| Crystal | Space group | Method | Density-of-states mass of the electrons [mₑ] | Electrons' least distance to the next band, among the states near their edge [eV] | Electron mass in the lightest direction [mₑ] | Electron mass in the heaviest direction [mₑ] | Electrons' distance to the next band at their edge [eV] | Density-of-states mass of the holes [mₑ] |
|---|---|---|---|---|---|---|---|---|
| GeSiAsH | Pnma, #62 | r²SCAN+D4 | 0.76 | 0.00 | 0.15 | 1.04 | 0.00 | 0.78 |